First-principles data

According to r2SCAN, lithium niobate-type magnesium titanate has a crystallographic density D_x of 3.92 g/cm³, a decomposition energy (negative if stable) of 21 meV per atom and a cohesive energy E_c of 6.20 eV/atom. When MgTiO3 (geikielite, ilmenite type, R-3) is measured, the density is 3.896 g/cm³ (299 K, X-ray diffraction). At the HSE06 level, BiIrSe [P213] shows a computed direct band gap of 1.65 eV, a computed band gap including spin-orbit coupling of 1.06 eV, a crystallographic density D_x of 12.73 g/cm³ and a decomposition energy (negative if stable) of -94 meV per atom. In experiments on BiIrSe (P213), the density is 12.82 g/cm³ (pyrite type, 298 K, ordered, X-ray density). According to r2SCAN, a (001)-oriented surface of TiNbMo [#42] has a surface energy σ of 2.15 J/m2. At the r2SCAN level, stannite-type Cu2MnGeTe4 shows a maximum atomic magnetic moment μ_max of 4.34 μ_B, a J_s of 0.00 T and a min(E_non-FM) − E_FM of -13 meV per magnetic atom. According to r²SCAN+U+rVV10, Mn3In2Cl8 [#166] has a shear modulus of 8 GPa and an E of 21 GPa. At the r²SCAN+rVV10, averaged at 300 K level, half-Heusler NbCoSn shows an average hole effective mass of 1.19 m_0. At the r2SCAN level, Y3Sb [#86] (remark: the magnetic order is undecided) shows a maximum atomic magnetic moment μ_max of 0.22 μ_B, a J_s of 0.00 T, an unsigned degree of spin polarisation at E_F of 0.00 % and a min(E_non-FM) − E_FM of -1 meV per magnetic atom. At the r2SCAN level, Ba2Pt3Ga5 [#72] shows a shear modulus of 32 GPa and an E of 84 GPa. According to r2SCAN, Hf15ReO32 [#8] (remark: the magnetic order is undecided) has a maximum atomic magnetic moment μ_max of 1.38 μ_B, a J_s of 0.07 T and a min(E_non-FM) − E_FM of 0.0 meV per magnetic atom. According to r2SCAN, ZrSiSe [P4/nmm] has a shear modulus of 58 GPa and an E of 141 GPa. At the r2SCAN level, Zr3CAs [#63] shows an enthalpy of formation of -1.10 eV/atom. At the r2SCAN level, the (113) surface of AgAu5Al [P4/mmm] shows a surface energy σ of 0.99 J/m2.